Compound & Space group & Theory & Result \\
\hline
scheelite-type zirconium orthosilicate & - & r²SCAN & d_NN(Si–O) 1.65 Å; d_NN(Zr–O) 2.15 Å \\
In2GaPaBr8 & P2/m, no. 10 & r²SCAN+rVV10 & d_NN(Pa–Br) 2.69 Å; d_NN(In–Br) 2.94 Å; d_NN(Ga–Br) 3.03 Å \\
oxyapatite (Ca10O(PO4)6) & - & r²SCAN & d_NN(P–O) 1.53 Å; d_NN(Ca–O) 2.16 Å \\
BaCu6As2 & P4/mmm, no. 123 & r²SCAN & d_NN(Cu–As) 2.42 Å; Cu–Cu nearest-neighbor distance 2.50 Å; d_NN(Ba–As) 3.44 Å \\
lanthanum tantalum oxynitride (LaTaON2) & Fmmm, no. 69 & r²SCAN & d_NN(Ta–O) 2.04 Å; d_NN(Ta–N) 2.06 Å; d_NN(La–N) 2.53 Å \\
Ca2LaZn2Ge2 & R-3m & r²SCAN+rVV10 & d_NN(Zn–Ge) 2.43 Å; d_NN(Ca–Ge) 3.18 Å; d_NN(La–Zn) 3.25 Å \\
rhombohedral BFO & R3c, no. 161 & r²SCAN+U & d_NN(Fe–O) 1.96 Å; d_NN(Bi–O) 2.28 Å \\
ordered Cd0.25Zn0.75Se & P-4m2, no. 115 & r²SCAN+rVV10 & d_NN(Zn–Se) 2.45 Å; d_NN(Cd–Se) 2.62 Å \\
ordered ZnSn0.5Ge0.5As2 & I-4, no. 82 & r²SCAN & d_NN(Ge–As) 2.45 Å; d_NN(Zn–As) 2.45 Å; d_NN(Sn–As) 2.61 Å \\
ScAlN2 & Pmc21 & r²SCAN & d_NN(Al–N) 1.87 Å; d_NN(Sc–N) 2.05 Å \\
InSiTe3 & P-31m, no. 162 & r²SCAN+rVV10 & Si–Si nearest-neighbor distance 2.31 Å; d_NN(Si–Te) 2.51 Å; d_NN(In–Te) 3.01 Å \\
C18H10FeN6Pd & Pnnm, no. 58 & r²SCAN+rVV10 & d_NN(C–H) 1.07 Å; d_NN(C–N) 1.16 Å; C–C nearest-neighbor distance 1.21 Å; d_NN(Fe–N) 1.89 Å; d_NN(Pd–C) 1.98 Å \\
PuTeCl & P2_1/m, no. 11 & r²SCAN+rVV10 & d_NN(Pu–Cl) 2.84 Å; d_NN(Pu–Te) 3.13 Å \\
Y2OCl3 & C2/m & r²SCAN+rVV10 & d_NN(Y–O) 2.20 Å; d_NN(Y–Cl) 2.70 Å \\
allabogdanite (diiron phosphide) & Pnma, no. 62 & r²SCAN & d_NN(Fe–P) 2.16 Å \\
Pb2UO2(PO4)2 & P-1 & r²SCAN & d_NN(P–O) 1.52 Å; d_NN(U–O) 1.79 Å; d_NN(Pb–O) 2.30 Å \\
rock-salt EuS & Fm-3m & r²SCAN+rVV10 & d_NN(Eu–S) 2.92 Å \\
CuAuBr4 & C2/c & r²SCAN+rVV10 & d_NN(Cu–Br) 2.43 Å; d_NN(Au–Br) 2.47 Å \\
ScOBr & Pmmn & r²SCAN+rVV10 & d_NN(Sc–O) 2.07 Å; d_NN(Sc–Br) 2.65 Å \\
nickel(II) orthosilicate olivine & - & r²SCAN+U & d_NN(Si–O) 1.62 Å; d_NN(Ni–O) 2.04 Å \\
Sr2TbAlSe5 & Cmc2_1, no. 36 & r²SCAN+rVV10 & d_NN(Al–Se) 2.33 Å; d_NN(Tb–Se) 2.76 Å; d_NN(Sr–Se) 3.09 Å \\
YMgCu2 & P63/mmc & r²SCAN & Cu–Cu nearest-neighbor distance 2.68 Å; d_NN(Mg–Cu) 2.72 Å; d_NN(Y–Cu) 2.84 Å \\
copper(II) chromite (CuCr2O4) & I4_1/amd, no. 141 & r²SCAN+U & d_NN(Cu–O) 1.97 Å; d_NN(Cr–O) 1.98 Å \\
Pu3IBr7 & Cm, no. 8 & r²SCAN+rVV10 & d_NN(Pu–Br) 2.89 Å; d_NN(Pu–I) 3.17 Å \\
YZnPO & R-3m, no. 166 & r²SCAN & d_NN(Y–O) 2.25 Å; d_NN(Zn–P) 2.36 Å \\
DySe & Fm-3m & r²SCAN & d_NN(Dy–Se) 2.87 Å \\
distrontium stannate (Sr2SnO4) & P4_2/ncm, no. 138 & r²SCAN & d_NN(Sn–O) 2.04 Å; d_NN(Sr–O) 2.41 Å \\
silicon monophosphide (SiP) & P-3m1, no. 164 & r²SCAN+rVV10 & d_NN(Si–P) 2.26 Å \\
lammerite (Cu3(AsO4)2) & P21/c & r²SCAN & d_NN(As–O) 1.68 Å; d_NN(Cu–O) 1.92 Å \\
BiInS2 & C2/c, no. 15 & r²SCAN+rVV10 & d_NN(In–S) 2.55 Å; d_NN(Bi–S) 2.80 Å \\
UFeSi & Pnma, no. 62 & r²SCAN & d_NN(Fe–Si) 2.42 Å; d_NN(U–Fe) 2.75 Å \\
rock-salt manganese mononitride & Fm-3m, no. 225 & r²SCAN & d_NN(Mn–N) 2.09 Å \\